DFT results

amorphous In-Ga-Zn oxide (In:Ga:Zn = 1:1:2), In atom (bonded to 5 O at 2.06 to 2.41 Å), defect-free, quenched sample 8 / r²SCAN (remark: such values missed their lab check, which had only other elements; a learned potential made the glass) / quadrupole coupling C_Q of ¹¹⁵In: -217 MHz / field-gradient asymmetry η: 0.62
Si vacancy plus 4 H atoms near the interface of HfO$_{2}$ on an Si(001) substrate, at a depth of 3.1 Å in Si, measured from interface 1 between its upper (001) face and HfO$_{2}$ / HSE06 (remark: one site in one model; its depth differs with its charge) / net spin moment (charge state +1): 1 μB / largest Hirshfeld spin of one atom, on Si (charge state +1): 0.49 μB
bare Cu(100) substrate, ordered monolayer of the carboxylic acid C7HF5O2 (R-COOH → RCOO* + ½ H2, R = pentafluorophenyl), 3.16 molecules per square nanometre, with 2 in the computational cell / rev-vdW-DF2 (remark: this kind of calculation missed its lab check; such changes were mostly too negative) / change in work function on coating: 0.13 eV
polar orthorhombic HfO$_{2}$ (Pca2$_{1}$), Ti substituting for Hf next to F substituting for O (TiHf–FO), charge -1, spin 1, on the O site with 3 Hf at a mean 2.10 Å, about C1 symmetry, nucleus: Hf with 7 O at 2.06 to 2.23 Å, 3.32 Å from the atom with the most spin / PBEsol on HSE06 geometries (remark: the electron may be partly the host's own) / net spin on the atom (in its Voronoi cell): 0.025 electrons
a-InZnO (In:Zn = 1:5), O atom (bonded to 2 In and 2 Zn; 3.04 Å from the defect) at an O vacancy (charge 0; the missing O was bonded to 4 Zn; nearest metals Zn at 1.6 Å, Zn at 1.8 Å, Zn at 1.8 Å, Zn at 2.2 Å and Zn at 2.7 Å) / HSE06 on r²SCAN geometries (remark: such values missed their lab check; a learned potential made the glass; it may ionize in a larger cell) / quadrupole coupling C_Q of ¹⁷O: 2.53 MHz
elementary step MoF$_{5}$* → MoF$_{4}$* + F* on Si-terminated MoSi$_{2}$(112) (tetragonal phase) at an initial F* coverage of 14.5 nm⁻², slab cell with a surface area of 1.24 nm² / harmonic transition-state theory on RPBE//rev-vdW-DF2 (remark: the layer has a lower arrangement that the search missed; the surface itself rearranges; counts from the reactant's rearranged layer; the top may be too high, as its layer is in a higher form than the reactant's; may include a further rebuilding of the surface; may be too fast, as any rise to the separated fragments isn't counted) / log10 of the reaction probability per collision from the gas (300 °C, if the layer doesn't block it): -35.8
amorphous In-Ga-Zn-O (In:Ga:Zn = 1:4:1), O atom (bonded to 3 Ga and 1 Zn at 1.87 to 2.17 Å), pristine, quenched model 7 / r²SCAN (remark: such values missed their lab check; a learned potential made the glass) / quadrupole coupling C_Q of ¹⁷O: -3.04 MHz / field-gradient asymmetry η: 0.52
reaction CuI* + H* → Cu* + HI* on Al/Cu-terminated θ-CuAl2(101) / r²SCAN+rVV10//rev-vdW-DF2 (remark: this method puts whole depositions too far uphill) / reaction energy (each species adsorbed separately): 1.94 eV